{"compound": "Ag3S8", "space_group": "R-3", "method": "PBE", "magnetization M [μB/atom]": 0.00}
{"compound": "Co4Be3P", "space_group": "Im-3m", "method": "r²SCAN", "magnetization M [μB/atom]": 0.00}
{"compound": "Ba2ZnF6", "space_group": "Cmce", "method": "r²SCAN", "magnetization M [μB/atom]": 0.00}
{"compound": "GaVZr4Sb2", "space_group": "I4/mcm, #140", "method": "PBE", "magnetization M [μB/atom]": 0.00}
{"compound": "HBO2", "space_group": "P212121", "method": "PBE", "magnetization M [μB/atom]": 0.00}
{"compound": "Zr5MnTl3", "space_group": "P63/mcm", "method": "r²SCAN", "magnetization M [μB/atom]": 0.00}
{"compound": "ZnKAs", "space_group": "I41md, #109", "method": "r2SCAN+rVV10", "magnetization M [μB/atom]": 0.00}
{"compound": "GeBrCl", "space_group": "Pmn21, #31", "method": "rev-vdW-DF2", "magnetization M [μB/atom]": 0.00}
{"compound": "Mn3Fe3SiAs2", "space_group": "P-62m", "method": "r²SCAN", "magnetization M [μB/atom]": 1.56}
{"compound": "Ba3AlAs3", "space_group": "Cmce", "method": "r²SCAN", "magnetization M [μB/atom]": 0.00}
{"compound": "wurtzite lithium iodide", "method": "HSE06", "magnetization M [μB/atom]": 0.00}
{"compound": "Zr6FeZn2", "space_group": "P-62m", "method": "PBE", "magnetization M [μB/atom]": 0.00}
{"compound": "Ta2Ti2La2N5", "space_group": "R-3m, #166", "method": "r²SCAN", "magnetization M [μB/atom]": 0.00}
{"compound": "CrMnBeS4", "space_group": "Pnma, #62", "method": "r²SCAN", "magnetization M [μB/atom]": 1.00}
{"compound": "InPdCa", "space_group": "P-62m, #189", "method": "r²SCAN", "magnetization M [μB/atom]": 0.00}
{"compound": "LaFeAsN", "space_group": "P4/nmm", "method": "r²SCAN", "magnetization M [μB/atom]": 0.00}
{"compound": "Sr2FeN2", "space_group": "C2/m", "method": "r²SCAN", "magnetization M [μB/atom]": 0.00}
{"compound": "Mo2Sr3O5I2", "space_group": "I4/mmm, #139", "method": "r²SCAN", "magnetization M [μB/atom]": 0.00}
{"compound": "RhLiRb2Br6", "space_group": "Fm-3m, #225", "method": "PBEsol", "magnetization M [μB/atom]": 0.00}
{"compound": "Mo5Te7Se3", "space_group": "Cm, #8", "method": "r2SCAN+rVV10", "magnetization M [μB/atom]": 0.00}
{"compound": "Al3Cu3Zr2", "space_group": "Im-3m, #229", "method": "r²SCAN", "magnetization M [μB/atom]": 0.00}
{"compound": "Co2FeTa", "space_group": "P4/mmm, #123", "method": "r²SCAN", "magnetization M [μB/atom]": 1.64}
{"compound": "TmPtAl", "space_group": "P-62m", "method": "PBE", "remark": "4f moments left out", "magnetization M [μB/atom]": 0.00}
{"compound": "C2N4S2", "space_group": "C2/m", "method": "rev-vdW-DF2", "magnetization M [μB/atom]": 0.00}
{"compound": "Pt2PrB2C", "space_group": "I4/mmm, #139", "method": "r2SCAN+rVV10", "remark": "4f moments left out", "magnetization M [μB/atom]": 0.00}
{"compound": "ZnCu2Th2Ge", "space_group": "Pmn21, #31", "method": "r²SCAN", "magnetization M [μB/atom]": 0.00}
{"compound": "Fe4BaO7", "space_group": "P-31c, #163", "method": "r2SCAN+U", "magnetization M [μB/atom]": 0.00}
{"compound": "ZrTi4C5", "space_group": "I4/m", "method": "PBE", "magnetization M [μB/atom]": 0.00}
{"compound": "Co2Ni2ZnO5", "space_group": "Immm, #71", "method": "r2SCAN+U", "magnetization M [μB/atom]": 0.00}
{"compound": "Pd2YbKH6", "space_group": "Fm-3m, #225", "method": "r²SCAN", "magnetization M [μB/atom]": 0.00}
{"compound": "Sc4In3Pb", "space_group": "Im-3m", "method": "r²SCAN", "magnetization M [μB/atom]": 0.00}
{"compound": "CuSi2P3", "space_group": "Cc, #9", "method": "r²SCAN", "magnetization M [μB/atom]": 0.00}